Task: estimate the r²SCAN+U result for Ba₃Fe₂O₉Te (space group P6₃mc) (T/K = 300).
Answer: a-axis lattice thermal conductivity 2.6 W/m·K, κ_L along b 2.6 W/m·K and κ_lat (c axis) 2.6 W/m·K

Task: estimate the r²SCAN+SOC result for holes in Al4B6O15 (space group R3).
Answer: Seebeck coefficient at 300 K and a carrier concentration of 1e+18 cm⁻³ 732 uV/K, Seebeck coefficient at 300 K and a carrier concentration of 1e+19 cm⁻³ 534 uV/K, Seebeck coefficient at 300 K and a carrier concentration of 1e+20 cm⁻³ 335 uV/K and Seebeck coefficient at 300 K and a carrier concentration of 1e+21 cm⁻³ 138 uV/K

Q: What does r2SCAN give for O₄RuSb (space group P2₁/c)?
A: The Ru a-axis RMS displacement at 298 K is 0.048 Å, the root mean square displacement (RMSD) of Ru along the crystallographic b axis at 298 K is 0.051 Å, the rms displacement of Ru along c at 298 K is 0.049 Å, the Sb a-axis RMS displacement at 298 K is 0.050 Å, the root mean square displacement (RMSD) of Sb along the crystallographic b axis at 298 K is 0.051 Å and the rms displacement of Sb along c at 298 K is 0.049 Å.

Q: What does r2SCAN give for Rb2KHgF6 (space group P-1)?
A: The formation energy from the elements is -2.34 eV atom⁻¹.

Q: What does r2SCAN give for CaFeAsF (space group P4/nmm) (at 300 K)?
A: The median group velocity of heat-carrying phonons along the direction of lowest thermal conductivity is 2.0 km s⁻¹ and the median heat-carrier lifetime in the least thermally conductive direction is 19 ps.

Q: What does r²SCAN+rVV10 give for Ba₂S₃Y (space group C2/m) (T/K = 300)?
A: The cubic anharmonic force as a percentage of the harmonic force at classical thermal displacements is 18, the Γ_4ph as a percentage of Γ_total for heat-carrying phonons is 7 and the percentage of lattice thermal conductivity from wave-like tunnelling is 2.

Task: estimate the r2SCAN result for ZnWO4 (space group P2/c) (at 600 K).
Answer: frequency ω at which the normalized cumulative κ_L reaches 50% 80 cm-1 and frequency ω at which the normalized cumulative κ_L reaches 90% 663 cm-1

Q: What does r²SCAN+rVV10 give for CoRb₂S₂ (space group Ibam)?
A: The √⟨u²⟩ per Cartesian component for Rb at 298 K is 0.150 Å, the √⟨u²⟩ per Cartesian component for Co at 298 K is 0.124 Å and the √⟨u²⟩ per Cartesian component for S at 298 K is 0.136 Å.

Q: What does r²SCAN and HSE06 give for SrCa3Cu2O6 (space group Cm)?
A: The maximum TSM electromechanical coupling k² is 0.3 %, the highest transverse thin-film piezoelectric coefficient e_31,f is 0.25 C/m2 and the energy-harvesting figure of merit FOM_max is 0.55 GPa.

Task: estimate the r2SCAN result for Y2HfO5 (space group Cmcm).
Answer: frequency of the most intense IR-active phonon 406 cm-1, intensity of the strongest IR band 2103 km/mol, IR intensity summed over all modes 7379 km/mol and highest polar LO phonon frequency 771 cm-1

Q: What does r²SCAN+rVV10 give for Rb2CeSc2S6 (space group C2/m)?
A: The rubidium phonon band centre is 79 cm-1, the cerium phonon band centre is 132 cm-1, the scandium phonon band centre is 206 cm-1 and the sulfur phonon band centre is 221 cm-1.

Task: estimate the r2SCAN result for Mg3Ta2Al18 (space group Fd-3m).
Answer: magnesium phonon band centre 169 cm-1, tantalum phonon band centre 161 cm-1 and aluminum phonon band centre 239 cm-1